At the r2SCAN+D3(BJ) level, Bi3SbS2Te2Se2 (space group Cm) shows an electron effective mass of 0.27 m_e.

At the PET-OMat-S (machine-learned potential) level, a neutral nitrogen vacancy defect (site 4 of 8) in monoclinic GeHf5N8 (space group Pm) (relative to the pure elements, supercell of 28 atoms) shows a formation energy of 0.88 eV.

At the DFT-LDA level, an atomically thin sheet of trigonal NbNBr (space group P3m1) (1-layer) shows a calculated band gap of 0.00 eV.

According to r2SCAN meta-GGA, rhombohedral BiKS2(11-20) (space group R-3m) (10.2 Å thick layer) has a surface energy of 0.49 J/m2.

According to GGA-PBE, rhombohedral BaGe3 (space group R-3m) (remark: doubtful) has a density of states within about 0.4 eV of the Fermi level of 0.434 states/eV per atom.

At the PET-OMat-S (machine-learned potential) level, cubic Ac3La (space group Pm-3m) shows a shear modulus (Hill average) of 8.32 GPa, a Young's modulus (Hill average) of 22.30 GPa, a highest zone-centre vibration of the computed cell of 73.35 cm⁻¹, an energy of mixing from Ac and La in the Fm-3m structure of 9.149 meV/atom, a Poisson's ratio (Hill average) of 0.340 and a longitudinal speed of sound in a polycrystal of 2.080 km/s.

At the RPBE level, tetragonal PdIrGe(100) (space group P4/nmm) (9.6 Å thick layer) (remark: doubtful: it includes the strain energy of another functional's geometry) shows a surface energy of 1.27 J/m2.

At the GGA-PBEsol level, an atomically thin sheet of InSbTe3 shows a lattice constant a of 4.238 Å, a lattice constant b of 7.313 Å, a mean distance to the nearest neighbour of 2.939 Å, a height between the outermost atoms of 7.053 Å and a mean distance from Te to its 3 nearest neighbours of 2.978 Å.